Simulation summary

cyclo[CCCH2CHCHCHCH2CH]_ad + O_ad → cyclo[CCCH2CHCHCCH2CH]_ad + OH_ad on the (111) surface of Rh by rev-vdW-DF2 -> breaking C-H bond distance at the TS 1.45 Å, d_TS(H-O), forming bond 1.23 Å, rigid-slab imaginary frequency at the first-order saddle point, given as a positive number 1596 cm^-1, Bader charge on the adsorbate in the transition state (net) -1.00 e, ZPE correction to E_a,fwd -0.18 eV
CH3CO(a) → CH2CO(a) + H(a) on the Mo(110) facet by rev-vdW-DF2 -> breaking C-H bond distance at the TS 1.55 Å, rigid-slab imaginary frequency at the first-order saddle point, given as a positive number 992 cm^-1, Bader charge on the adsorbate in the transition state (net) -1.27 e, ZPE correction to E_a,fwd -0.13 eV
CH3C(O)2CHC(CH)O(a) → CH3C(O)2CHC(C)O(a) + H(a) on the Ru(10-11) facet by rev-vdW-DF2 -> breaking C-H bond distance at the TS 1.51 Å, rigid-slab imaginary frequency at the first-order saddle point, given as a positive number 824 cm^-1, Bader charge on the adsorbate in the transition state (net) -1.94 e, ZPE correction to E_a,fwd -0.14 eV